DFT results

## KNi2P4 in Fddd
PBE results
net spin moment: 0.00 μB per atom

## Gd3Ru2IrGa8 in Immm
PBE+U results
net spin moment: 1.54 μB per atom

## Co2HfPt2 in I4/mmm
r²SCAN+rVV10 results
net spin moment: 0.72 μB per atom

## Sr2V4O9F2 in C2/m
r2SCAN results
net spin moment: 0.00 μB per atom